{"formula": "Si2N2O", "sg": "Cmc21", "case": "Sb substituting for Si, 1 in 12", "xc": "r2SCAN", "lattice constant a [Å]": 9.052, "lattice constant b [Å]": 5.529, "lattice constant c [Å]": 4.901, "mean distance from the doped site to its 4 nearest neighbours [Å]": 2.033, "change in volume per atom [%]": 3.209}
{"formula": "Ge1 Se1 Sn1 Te1", "sg": "Pm", "case": "2D sheet, N = 3 layers", "xc": "HSE06@PBE", "remark": "doubtful", "ionization potential [eV]": 3.9}
{"formula": "selenium (Se)", "sg": "P3121", "case": "substitutional sulfur atom, 1 out of 27", "xc": "PBE+D3(BJ)", "lattice constant a [Å]": 4.145, "lattice constant c [Å]": 5.093, "mean distance from the doped site to its 2 nearest neighbours [Å]": 2.273, "change in volume per atom [%]": -0.201}
{"formula": "iridium copper germanide (IrCuGe2)", "sg": "Pnnm", "xc": "rSCAN", "remark": "doubtful: it includes the strain energy of another functional's geometry", "formation energy [eV per atom]": -0.1}
{"formula": "magnesium cadmium zinc oxide (Mg3CdZn2O6)", "sg": "P3m1", "xc": "PBE+D3(BJ)", "remark": "doubtful: it includes the strain energy of another functional's geometry", "formation energy [eV per atom]": -2.0}
{"formula": "Mo1 S1 Se1", "sg": "P-6m2", "case": "vanadium replacing molybdenum (next to 6 S), 1 out of 8", "xc": "LDA", "remark": "doubtful: it includes the strain energy of another functional's geometry", "substitution energy [eV]": -0.1}
{"formula": "Pd-Au-In compound PdAu2In3", "sg": "Cmmm", "case": "silver replacing palladium, 1 out of 6", "xc": "r2SCAN", "remark": "doubtful: it includes the strain energy of another functional's geometry", "substitution energy [eV]": 0.3}
{"formula": "Ge1 Pt8 Si7", "sg": "Pm", "case": "arsenic replacing silicon (site 1 of 5), doped with 14.3% arsenic", "xc": "PBE+SOC", "density of states within about 0.4 eV of the Fermi level [states/eV per atom]": 0.300}
{"formula": "CdI2-type platinum dioxide", "case": "2D sheet, 1-layer", "xc": "GLLB-SC", "remark": "doubtful", "hole mass (harmonic mean over directions) [m_e]": 2.353}
{"formula": "Li2CrF6", "sg": "P42/mnm", "case": "(100) surface, 9.1 Å film", "xc": "PET-OMat-S (machine-learned potential)", "surface energy [J/m²]": 0.8}
{"formula": "ferroelectric lithium niobate", "measured": "optical gap = 3.78 eV (single crystal, indirect, non-reduced crystal, optical absorption)", "xc": "HSE06", "calculated widest gap near the Fermi level [eV]": 4.931, "calculated gap between filled and empty levels [eV]": 4.931}
{"formula": "γ′-Pt3Al", "case": "(111) surface plane, film thickness 6.7 Å", "xc": "PBEsol", "density of states within about 0.2 eV of the Fermi level [states/eV per atom]": 0.943}
{"formula": "Mg2 O6 Si1 Sn1", "sg": "R3", "case": "neutral antisite silicon on the magnesium sublattice (site 2 of 2), pure-element reservoirs, 40-atom supercell", "xc": "LDA", "remark": "doubtful: it includes the strain energy of another functional's geometry", "formation energy [eV]": 4.9}
{"formula": "SnPb3SeS3", "sg": "Pm-3m", "xc": "LDA", "volume [Å³ per atom]": 25}
{"formula": "cadmium zinc sulfide (CdZn4S5)", "sg": "Cm", "case": "neutral zinc monovacancy (site 4 of 4), pure-element reservoirs, 30-atom supercell", "xc": "vdW-DF-cx", "remark": "doubtful: it includes the strain energy of another functional's geometry", "formation energy [eV]": 4.1}
{"formula": "nickel copper antimonide (Ni3Cu3Sb2)", "sg": "P-4m2", "case": "lead replacing antimony (next to 8 Cu and 4 Ni), 1 out of 8", "xc": "PBEsol", "density of states within about 0.4 eV of the Fermi level [states/eV per atom]": 0.539}
{"formula": "Ni-Ag-Al compound Ni3Ag3Al2", "sg": "Pmm2", "xc": "LDA", "density of states within about 0.4 eV of the Fermi level [states/eV per atom]": 0.584}
{"formula": "ZrTiC2", "sg": "R-3m", "case": "neutral Zr vacancy, 28-atom cell", "xc": "PBEsol", "density of states within about 0.4 eV of the Fermi level [states/eV per atom]": 0.293}
{"formula": "Ta2O5", "sg": "Pmmn", "case": "(010) surface, 19.7 Å film", "xc": "r2SCAN", "surface energy [J/m²]": 0.8}
{"formula": "Al1 Ga1 N1 P1", "sg": "R3m", "case": "neutral phosphorus monovacancy, pure-element reservoirs, 28-atom supercell", "xc": "LAK", "remark": "doubtful: it includes the strain energy of another functional's geometry", "formation energy [eV]": 2.4}
{"formula": "gold (Au)", "sg": "Fm-3m", "case": "(001) surface plane, film thickness 6.2 Å", "measured": "Au (Fm-3m): mean surface energy = 1.35 J/m²", "xc": "PBE", "surface energy [J/m²]": 0.9}
{"formula": "rhodium iridium oxide (Rh3IrO8)", "sg": "C2/m", "case": "indium replacing rhodium (site 1 of 2), 1 out of 6", "xc": "r2SCAN", "remark": "doubtful: it includes the strain energy of another functional's geometry", "substitution energy [eV]": -0.9}
{"formula": "hafnium tantalum silicide (HfTaSi)", "sg": "Ima2", "case": "(010) surface plane, film thickness 9.5 Å", "xc": "PBEsol", "density of states within about 0.2 eV of the Fermi level [states/eV per atom]": 0.862}
{"formula": "sodium zinc tantalum oxide (Na2ZnTaO4)", "sg": "P-6m2", "case": "neutral antisite sodium on the zinc sublattice, pure-element reservoirs, 32-atom supercell", "xc": "r2SCAN", "formation energy [eV]": -1.8}
{"formula": "zinc cadmium aluminum oxide (ZnCdAl4O8)", "sg": "F-43m", "xc": "MACE-MPA-0 (machine-learned potential)", "volume [Å³ per atom]": 10}
{"formula": "In2SeS", "sg": "R3m", "case": "sheet, 1 layer", "xc": "LDA", "remark": "doubtful", "ionization potential [eV]": 6.4}
{"formula": "hafnium tantalum carbide (HfTaC2)", "sg": "R-3m", "case": "(10-10) surface plane, film thickness 4.6 Å", "xc": "PBE", "surface energy [J/m²]": 3.9}
{"formula": "Pt-Ni compound PtNi5", "sg": "Pmmm", "case": "(110) surface plane, film thickness 6.3 Å", "xc": "PBE", "density of states within about 0.2 eV of the Fermi level [states/eV per atom]": 1.854, "spin polarisation near the Fermi level [%]": -78.03, "largest spin moment on one atom [μB]": 0.787}
{"formula": "scandium indium aluminum oxide (ScInAl2O6)", "sg": "R3", "case": "neutral scandium monovacancy, 40-atom supercell", "xc": "LAK", "net spin moment of the cell [μB]": 3, "largest spin moment on one atom [μB]": 0.484}
{"formula": "Fe-Co-Pt-Ni compound Fe6Co2PtNi3", "sg": "Amm2", "xc": "LDA", "remark": "doubtful: it includes the strain energy of another functional's geometry", "formation energy [eV per atom]": 0.0}
{"formula": "VS", "sg": "Pnma", "case": "(001) surface, 8.6 Å film", "xc": "PBEsol", "surface energy [J/m²]": 1.3}
{"formula": "cesium iodide (CsI)", "case": "thin (001)-oriented layer, ca. 8 Å thick", "xc": "LDA", "ionization potential [eV]": 5.6}